Calculated properties

At the r2SCAN meta-GGA level, an O atom (neighbours Ga at 1.85 Å (which has 4 O), Zn at 1.89 Å (3 O), Zn at 1.98 Å (4 O); 3.93 Å from the defect) at an O vacancy (charge +2; the missing O was bonded to 2 Ga and 1 Zn; nearest metals Zn at 1.8 Å, Ga at 2.2 Å, Ga at 2.3 Å, Zn at 2.9 Å and Zn at 3.4 Å) in amorphous InGaZnO4 (remark: not checked against measurements; a learned potential made the glass; without the cell's charged background, about 0.2 eV higher per unit of positive charge; with the core hole its sign may differ) shows an initial-state ΔBE(O 1s) vs. the O mean in the defect-free film of 0.37 eV and an initial-state chemical shift of the O 1s XPS binding energy from the same atom's defect-free value of 0.93 eV.